r²SCANh run on strontium pyroniobate [Cmcm, No. 63] finished: electronic contribution to the dielectric constant = 4.27, min ω_opt(Γ) = -60 1/cm, highest zone-centre vibrational frequency including the LO shift = 876 1/cm